Simulation summary

When a two-dimensional crystal of niobium oxide NbO2 (P63/mmc) (1 layer) is calculated with LDA, the formation energy per atom is -2.63 eV atom⁻¹.
We ran PET-OMAD-S (machine-learned potential) on intermetallic Mo2Re (Fmmm) and found that its Hill-averaged shear modulus GH is 90.94 GPa, its Hill-averaged Young's modulus is 247.1 GPa, its Poisson's ratio from the Hill-averaged bulk and shear moduli is 0.359, its polycrystalline longitudinal elastic wave velocity vl is 5.455 km/s, its transverse elastic wave velocity in the polycrystal is 2.561 km/s and its Debye temperature ΘD from the average sound velocity is 347.3 K.
We ran PBE on the (11-20) surface of AlB2 (P6/mmm) (9.0 Å film) and found that its work function φ is 4.81 eV.
When the hafnium niobium vanadium oxide HfNb2VO8 (P2/m) is calculated with PBEsol, the DOS near EF (about ±0.4 eV) is 0.371 states/eV per atom, the spin polarisation near the Fermi level is 57.89 % and the highest spin magnetic moment among all atomic sites is 1.874 μB.
When B2 FeCo is calculated with PBE, the magnetization M is 2.25 μB per atom. When FeCo (Pm-3m) is measured, the saturation moment per atom is 2.35 μB (CuZn type, 0 K, ordered state).
When a Bi_Ge center (site 3 of 4) in Si2CGe (Cm) (1 in 8) is calculated with PBE, the DOS near EF (about ±0.4 eV) is 0.159 states/eV per atom.
When a Cl_C center in Ca2Si3C (R32) (1 in 4) is calculated with PBEsol, the DOS near EF (about ±0.4 eV) is 0.342 states/eV per atom.
We ran r²SCANh on willemite-II Si3N4 (I-43d) and found that its calculated widest band gap in the vicinity of the Fermi level is 5.528 eV and its calculated HOMO-LUMO gap is 5.528 eV. Experiment gives Si3N4 (amorphous) a band gap of 5.0 eV (stoichiometric).
We ran PBE+D3 on the (10-10) surface of In (P63/mmc) (14.5 Å film) and found that its specific surface energy is 0.47 J/m2. In experiments on In (I4/mmm), the mean surface energy is 0.63 J/m² (generally measured just below the melting point).
We ran LDA on Si6C4SnGe (P1) and found that its DOS near EF (about ±0.4 eV) is 0.187 states/eV per atom.
When an Ag_Ti center (site 1 of 3) in tantalum titanium silicide TaTi3Si4 (Pmmm) (1 in 12) is calculated with PBE, the DOS near EF (about ±0.4 eV) is 0.586 states/eV per atom.
When the (11-20) surface of CdHgTe2 (R3m) (4.6 Å film) is calculated with HSE06, the calculated bandgap energy is 2.31 eV.
We ran PBE+D3(BJ) on a two-dimensional crystal of SnSSe (Pm) (1 layer) and found that its ⟨dNN⟩ is 2.631 Å, its out-of-plane distance between the outermost atoms is 3.261 Å, its a is 3.742 Å and its cell parameter along the b axis is 6.464 Å.
We ran PBEsol on an Al_In⁰ center in indium aluminum nitride InAlN2 (P3m1) (36-atom cell) and found that its calculated widest band gap in the vicinity of the Fermi level is 1.055 eV and its calculated HOMO-LUMO gap is 1.055 eV. Measurements on Al0.5In0.5N (alloy, wurtzite, P63mc) find an optical gap of 2.56 eV (film, sputtered on sapphire, degenerate n-type 10^20-10^21 cm-3, Burstein-Moss shifted).
We ran PBEsol on a Sb_Ge center in Si3C2Ge (P3m1) (1 in 4) and found that its a is 3.319 Å, its length of lattice vector c is 8.914 Å, its ⟨d⟩ from the doped site to its 3 NNs is 2.206 Å and its relative change in volume per atom is 2.772 %.
When InGaSSe (R3m) is calculated with r²SCAN+D3(BJ), the mean atomic volume is 25.3 Å³/atom.